Calculated properties

* 4H-silicon carbide (space group P6₃mc), C-site vacancy (VC), 4H polytype, charge +1, spin 1/2, on the quasi-cubic site of C, about Cs symmetry, nucleus: C with 4 Si at 1.86 to 1.89 Å, 3.74 Å from the atom with the most spin, mean of 2 alike: PBEsol on HSE06 geometries isotropic ¹³C hyperfine coupling a 11.1 MHz, axial ¹³C hyperfine coupling b (A∥ = a + 2b) 2.29 MHz, net spin on the atom (in its Voronoi cell) 0.023 electrons